an antiparallel bilayer of MgCl2 on HfS2 in AbC AcB stacking, sites lettered from the bottom, anions in capitals, strained to a common lattice | rev-vdW-DF2 (remark: not checked against measurements) | valence band maximum relative to the vacuum above -6.440 eV | conduction band minimum relative to the vacuum above -5.242 eV
zinc-blende SiGe, Oᵢ–Ga_Si center, an ordered alloy, charge -1, Cs symmetry | RPBE at r²SCAN's lattice | bond length O-Si (at the defect, 64-site cell, one k-point) 1.628 Å
sapphire (aluminium oxide), Oᵢ–Ga_Al center, charge -1, spin 1/2, about C1 symmetry, nucleus: Al with 7 O at 1.86 to 2.15 Å, 1.98 Å from the atom with the most spin, mean of 2 alike | PBEsol on HSE06 geometries (remark: this charge is never the stable one) | quadrupole coupling eQVzz/h of ²⁷Al 2.10 MHz | net spin on the atom (in its Voronoi cell) -0.004 electrons
(0001) face of beta-Si₃N₄ carrying 6.0 NH₂ and 6.0 NH groups per square nanometer, etch step (*N)2(*NH)SiCl + HF(g) + H2O(g) → (*N)2SiClF···*NH2 + H2O(g) (HF adding across the Si-N back bond (to *NH), with H2O as the proton's relay), 1.50 nm² cell | RPBE//r²SCAN+rVV10 (remark: not checked against measurements; other bonds change too) | reaction energy (from the separated reactants to the separated products) -0.59 eV
gaseous CoCp(CO)(NMe3), name: carbonyl(cyclopentadienyl)(trimethylamine)cobalt | G0W0@ωB97X-D3(BJ)//ωB97X-D3(BJ) (remark: not checked against measurements; a ground state's spin is unsure) | binding energy of occupied level 1 (counted from the highest, with levels of like energy grouped) 6.2 eV | binding energy of occupied level 2 (counted from the highest, with levels of like energy grouped) 6.7 eV | binding energy of occupied level 3 (counted from the highest, with levels of like energy grouped) 6.8 eV | binding energy of occupied level 4 (counted from the highest, with levels of like energy grouped) 7.2 eV | binding energy of occupied level 5 (counted from the highest, with levels of like energy grouped) 7.4 eV | binding energy of occupied level 6 (counted from the highest, with levels of like energy grouped) 8.1 eV
anatase TiO₂ co-doped with 2 Zn and 4 Sb on Ti sites per 12 formula units, lowest arrangement found, stress-free, space group Cc, the ideal anatase cell's axes a ≤ b, single domain at 0 K and fixed strain | PBEsol (remark: the same calculation in r2SCAN+rVV10 missed its lab check) | mean static permittivity 25.0 | static permittivity along a 21.5 | static permittivity along b 37.6 | static permittivity along c 15.9
gaseous Cr(C6H6)(CO)3, name: (benzene)tricarbonylchromium | ωB97M-V//ωB97X-D3(BJ) (remark: not checked against measurements; the double hybrid and the other functionals disagree; the ion is at best metastable) | anion vertical detachment energy 0.89 eV
amorphous indium gallium oxide with an atomic In:Ga ratio of 1:2, Ga atom (bonded to 5 O; to 4 O without the defect; 3.36 Å from the defect) at an O vacancy with one H 3.6 Å away (charge -1; as H on metal; the missing O was bonded to 1 In and 2 Ga; the metals nearest to the vacant site are In at 1.5 Å, Ga at 1.7 Å, In at 2.5 Å, Ga at 3.0 Å and Ga at 3.3 Å) | HSE06 on r²SCAN geometries (remark: such values missed their lab check; a learned potential made the glass; metals trap two of the electrons, and in HSE06 such forms are almost never as stable as charge +1) | quadrupole coupling C_Q of ⁷¹Ga -18.5 MHz